## tetragonal W4PI [P4mm]
DFT-r2SCAN results
remark: doubtful: it includes the strain energy of another functional's geometry
ΔHf: 0.29 eV atom⁻¹

## 1T-platinum(IV) selenide
MACE-MPA-0 (machine-learned potential) results
remark: doubtful: it includes the strain energy of another functional's geometry
ΔHf: -0.35 eV atom⁻¹

## trigonal AlBNSb [P3m1]
SevenNet-l3i5 (machine-learned potential) results
remark: doubtful: it includes the strain energy of another functional's geometry
ΔHf: 0.16 eV atom⁻¹

## hexagonal Cs2Cd2Cl3Br3 [P-6m2]
PET-OMAD-S (machine-learned potential) results
ΔHf: -1.46 eV atom⁻¹

## cubic Sr2TiSnO6 [Fm-3m]
DFT-PBE results
ΔHf: -2.67 eV atom⁻¹

## trigonal Lu2ScAl9 [P-3m1]
DFT-PBEsol results
remark: doubtful: it includes the strain energy of another functional's geometry
ΔHf: -0.44 eV atom⁻¹

## rhombohedral In3GaSb4 [R3m]
DFT-r2SCAN results
ΔHf: -0.22 eV atom⁻¹

## rhombohedral Li3BiS3 [R3c]
PET-MAD-S 1.6+D3(BJ) (machine-learned potential) results
ΔHf: -1.18 eV atom⁻¹

## ZrSiC2 [P3m1]
PW91 results
remark: doubtful: it includes the strain energy of another functional's geometry
ΔHf: -0.11 eV atom⁻¹

## monoclinic Hf2Sn2S7Te [Cm]
PET-OMAD-S (machine-learned potential) results
ΔHf: -0.89 eV atom⁻¹

## hexagonal SbPbS2 [P6_3/mmc]
DFT-PBE results
ΔHf: -0.06 eV atom⁻¹

## TiWC [P3m1]
DFT-r2SCAN results
ΔHf: -0.55 eV atom⁻¹

## trigonal Mo2Se3Te [P3m1]
MACE-MPA-0 (machine-learned potential) results
remark: doubtful: it includes the strain energy of another functional's geometry
ΔHf: -0.53 eV atom⁻¹

## tetragonal Ba2SnGeF8 [P4mm]
r²SCAN+rVV10 results
ΔHf: -3.32 eV atom⁻¹

## TiHfCN [P4/mmm]
PET-MAD-S 1.6 (machine-learned potential) results
ΔHf: -1.55 eV atom⁻¹

## rhombohedral HfTiGe2 [R-3m]
DFT-r2SCAN results
ΔHf: -0.61 eV atom⁻¹